crystal	case	method	remark	height-matched single-line IR intensity gained per simulation cell [km/mol]
bare silicon (001) surface with a 2×1 reconstruction	gain peak (mostly the symmetric Ge-H stretch of GeH2 bonded to two Ge) in the infrared difference spectrum (after less before, reacting groups only, field normal to the surface, 20 cm-1 line width) of the step Ge2H6(g) → Ge2H5* + H* (at the two atoms of one dimer (bare Ge and bare Ge)), simulation cell of 2.4 nm²	r2SCAN+rVV10	not checked against measurements; the product may have lower forms	18
hexagonal-phase La₂O₃(0001), bare	gain peak (mostly the C-H stretch of CH3 bonded to N; the lower in wavenumber of 2 such) in the infrared difference spectrum (after less before, reacting groups only, field normal to the surface, 20 cm-1 line width) of the step SiMe3(NMe2) → SiMe3* + NMe2*, simulation cell of 1.2 nm²	r2SCAN+rVV10	not checked against measurements; the product may have lower forms	8.1